Simulation summary

CaLaCuSi3 (space group No. 69)
functional: r²SCAN
n(La 5d) per atom summed over filled states: 2.3
centroid of the occupied La 5d PDOS (E_F = 0): -2.32 eV
n(La 4f) per atom summed over filled states: 0.1
centroid of the occupied La 4f PDOS (E_F = 0): -2.15 eV
n(Cu 3d) per atom summed over filled states: 9.7
centroid of the occupied Cu 3d PDOS (E_F = 0): -3.65 eV

RaNiH4 (space group No. 63)
functional: r²SCAN
free-carrier plasma frequency: 0.67 eV
root-mean-square Fermi velocity: 2.51 ×10⁵ m/s
resistivity–mean free path product (ρλ): 298 ×10⁻¹⁶ Ω m²
lowest Drude plasma frequency: 0.56 eV
plasma frequency along the direction where it is highest: 0.72 eV
ρλ product along the best axis: 256 ×10⁻¹⁶ Ω m²